DFT results

When CuSe2O5 [P21/c, monoclinic] is calculated with r²SCAN, the c-axis hole mass mh,c is 5.4 m₀, the hole effective mass along b is 5.7 m₀ and the mh* normal to the bc plane is 24 m₀.

We ran r²SCAN+U on CdFeNpO6 [P42nm] and found that its hole eff. mass (ab plane) is 7.9 m₀ and its c-axis hole mass mh,c is 3.9 m₀.

When BaCdIn2Cl6 [R-3, rhombohedral] is calculated with r²SCAN+rVV10, the hole eff. mass (ab plane) is 1.8 m₀ and the c-axis hole mass mh,c is 1.2 m₀.

We ran r²SCAN on BaMg2Si2O7 [C2/c, monoclinic] and found that its hole effective mass mh* at 5° from [001] is 7.7 m₀ and its hole effective mass mh* at 5° from the (100) normal is 11 m₀.

When Ca2NiWO6 [C2/m, monoclinic] is calculated with r²SCAN+U, the hole effective mass mh* at 3° from the (100) normal is 1.8 m₀, the hole effective mass along b is 3.8 m₀ and the hole effective mass mh* at 3° from [001] is 4.1 m₀.

We ran r²SCAN+rVV10 on C12H10AgN5O3 [P-1, triclinic] and found that its hole effective mass along [110] is 5.2 m₀.

We ran r²SCAN+rVV10 on C14H16N2O6Zn [P21/c, monoclinic] and found that its hole effective mass mh* at 8° from the (100) normal is 2.9 m₀, its hole effective mass along b is 7.4 m₀ and its hole effective mass mh* at 8° from [001] is 8.3 m₀.

When KPbNiF6 [P312] is calculated with r²SCAN+U, the hole eff. mass (ab plane) is 4.9 m₀.

When Li2CaRhF8 [Cmmm, orthorhombic] is calculated with r²SCAN, the hole effective mass along b is 12 m₀ and the a-axis hole effective mass is 30 m₀.

We ran r²SCAN+rVV10 on CsNaHgTe2 [I-4m2, tetragonal] and found that its hole eff. mass (ab plane) is 2.0 m₀ and its c-axis hole mass mh,c is 0.18 m₀.

We ran r²SCAN on SrCo4In2Ge4 [I-42m] and found that its hole eff. mass (ab plane) is 1.5 m₀ and its c-axis hole mass mh,c is 0.61 m₀.

When Na3LiFeH6 [R-3m] is calculated with r²SCAN, the hole eff. mass (ab plane) is 14 m₀ and the c-axis hole mass mh,c is 23 m₀.

We ran r²SCAN on Li3CrU2S6 [P-1, triclinic] and found that its m*h (5° off [011]) is 0.96 m₀, its m*h (15° off [01−1]) is 2.2 m₀ and its hole effective mass mh* at 16° from the (100) normal is 9.2 m₀.

We ran r²SCAN on NaLuAs2O7 [C2, monoclinic] and found that its hole mass 2° off the ab-plane normal is 4.5 m₀, its mh* (2° from a) is 5.9 m₀ and its hole effective mass along b is 6.4 m₀.

When Tl2WOCl5 [I4mm] is calculated with r²SCAN+U+rVV10, the hole eff. mass (ab plane) is 3.2 m₀ and the c-axis hole mass mh,c is 1.4 m₀.

We ran r²SCAN+rVV10 on Pb2(HF2)F3 [Cmcm, orthorhombic] and found that its a-axis hole effective mass is 1.3 m₀, its c-axis hole mass mh,c is 1.7 m₀ and its hole effective mass along b is 4.3 m₀.

We ran r²SCAN on TiOF2 [C2221, orthorhombic] and found that its c-axis hole mass mh,c is 4.5 m₀, its a-axis hole effective mass is 22 m₀ and its hole effective mass along b is 28 m₀.

We ran r²SCAN on V2S3 [P21/m, monoclinic] and found that its hole effective mass along b is 1.2 m₀, its hole effective mass mh* at 25° from the (100) normal is 1.6 m₀ and its hole effective mass mh* at 25° from [001] is 4.9 m₀.

We ran r²SCAN on Cs2Cu(SeO4)2·4H2O [P21/c] and found that its hole effective mass along b is 11 m₀ and its a-axis hole effective mass is 21 m₀.

We ran r²SCAN+rVV10 on LiTlHgF4 [P21/m, monoclinic] and found that its hole effective mass along b is 1.2 m₀, its hole mass 13° off the ab-plane normal is 7.1 m₀ and its mh* (13° from a) is 26 m₀.

We ran r²SCAN+rVV10 on (ClO2)GeF5 [C2221] and found that its c-axis hole mass mh,c is 19 m₀.

When chalcopyrite AgAlS2 is calculated with r²SCAN, the hole eff. mass (ab plane) is 1.9 m₀ and the c-axis hole mass mh,c is 3.5 m₀.

When Cs2Tl3NpO6 [C2/m, monoclinic] is calculated with r²SCAN, the hole effective mass along b is 0.81 m₀, the hole effective mass mh* at 3° from [001] is 1.7 m₀ and the hole effective mass mh* at 3° from the (100) normal is 3.4 m₀.

When Ag2RuO4 [Pnma, orthorhombic] is calculated with r²SCAN, the a-axis hole effective mass is 2.1 m₀, the c-axis hole mass mh,c is 9.1 m₀ and the hole effective mass along b is 34 m₀.